{"formula": "Nb₅Sn", "sg": "C2/m", "case": "substitutional Al impurity at the Sn site (Al_{Sn}), 1 of 4 replaced", "xc": "HSE06 hybrid DFT", "substitution energy [eV]": 0.10}
{"formula": "ordered Mg₀.₂₅Cd₀.₅Zn₀.₂₅Te", "sg": "R3m", "case": "substitutional P impurity at the Te site (P_{Te}) (next to 1 Cd and 3 Zn), 1 of 16 replaced", "xc": "DFT (PBEsol)", "substitution energy [eV]": 1.48}
{"formula": "Sc₄ZnC₂Bi", "sg": "P6̄m2", "case": "substitutional Hf impurity at the Sc site (Hf_{Sc}) (site 2 of 2), 1 of 16 replaced", "xc": "r2SCAN meta-GGA", "substitution energy [eV]": -0.28}
{"formula": "Na₂InRhO₄", "sg": "P2/m", "case": "substitutional Pb impurity at the Na site (Pb_{Na}) (site 1 of 2), 1 of 8 replaced", "xc": "r2SCAN meta-GGA", "substitution energy [eV]": 3.52}